surface reaction HI* + O* → OH* + I* on the Al/Rh-terminated RhAl(110) surface | rev-vdW-DF2 (remark: not checked against measurements) | reaction energy with each species adsorbed separately: -1.47 eV
the reaction Ni(CH3CH(CH3)NCHCHNC(CH3)CH3)(iPr-dad)* → Ni(iPr-dad)* + CH3CH(CH3)NCHCHNC(CH3)CH3* on Al/Ni-terminated NiAl(110), iPr-dad: 1,4-diisopropyl-1,4-diazabutadiene | RPBE//rev-vdW-DF2 (remark: this method puts whole depositions too far uphill) | reaction energy with each species adsorbed separately: -1.34 eV
4H-SiC(0001), with one OH on each top Si atom, reaction O-H* + Hf(NMe2)4 → O-Hf(NMe2)3* + HNMe2 (first ligand exchange), 0.98 nm² cell | HSE06-D3(BJ)//r2SCAN+rVV10 (remark: not checked against measurements; on the hexagonally stacked one of this polytype's two terraces; other bonds change too) | ΔE_rxn from the separated reactants to the separated products: -2.42 eV | energy change from separated reactants to products still adsorbed on the surface: -1.85 eV
TiBr4* + AlH3* ⟶ AlH3Br* + TiBr3* step at the Al-terminated γ-TiAl (110) slab | optB88-vdW//rev-vdW-DF2 (remark: this method puts whole depositions too far uphill; a bond is so stretched that an adsorbate may be little more than its pieces) | reaction energy with each species adsorbed separately: -0.29 eV
conversion of MoO2(NH)Br* and H* to MoO2(NH)* and HBr* on the mixed Mo–N termination of β-Mo2N(001) | rev-vdW-DF2 (remark: this method puts whole depositions too far uphill; the program warned about an electronic state) | reaction energy with each species adsorbed separately: 2.14 eV
methylated amorphous SiO2 (a model of SiOCH), with 2.8 Si-CH3 and 1.4 OH per nm², reaction MeSH → SMe* + H* (by S-H scission, opening one of the surface's Si-O bonds; MeSH = methanethiol), 1.45 nm² cell | r2SCAN+rVV10 (remark: not checked against measurements; one patch of a glass that a learned potential made; the slab may have a lower form) | ΔEr for forming the adsorbed products from the non-interacting reactants: -0.29 eV
Si(111), with one H on each top Si atom, etch step (*Si)SiH2F → *SiF + SiH2(g) (SiH2 leaving), 1.15 nm² cell | rev-vdW-DF2//r2SCAN+rVV10 (remark: r2SCAN+rVV10 missed its lab check on desorption; a structure isn't fully relaxed) | ΔE_rxn (to separated products): 2.83 eV
reaction RuF5* + Si* → RuF4* + SiF* on Ru/Si-terminated CsCl-type RuSi(110) | optB88-vdW//rev-vdW-DF2 (remark: this method puts whole depositions too far uphill) | reaction energy with each species adsorbed separately: -1.57 eV
(CH3)3CNH2(ads) → CH3C(CH3)CH3(ads) + NH2(ads) on ε-TaN(10-11) (N termination) | rev-vdW-DF2 (remark: not checked against measurements) | reaction energy with each species adsorbed separately: -0.98 eV
Ir(111) + 3.9 Br nm⁻² (terrace), etch step *IrBr2 + *Br → IrBr3(g) (the Ir is an adatom, and takes Br from the terrace), lateral cell area of 1.02 nm² | r2SCAN+rVV10 (remark: not checked against measurements; the open-shell product is less sure) | ΔE_rxn (to separated products): 4.97 eV | desorption energy (E_des) of the gas-phase product: 4.90 eV
reaction SiH2CH3* → CH3* + SiH2* on Ni-terminated δ-Ni2Si(100) (axes b < a < c) | rev-vdW-DF2 (remark: not checked against measurements) | reaction energy with each species adsorbed separately: 0.79 eV
clean Si(001)-2x1, reaction Sb (second layer) + Si (top layer) → Sb (top layer) + Si (second layer) (direct exchange between the top two layers; the two bonded atoms swap places directly, with no adatom or vacancy to help), 2.36 nm² slab cell | rev-vdW-DF2//r2SCAN+rVV10 (remark: not checked against measurements; a bare dimer is flat rather than buckled in some state) | reaction energy, E(products) − E(reactants): -1.08 eV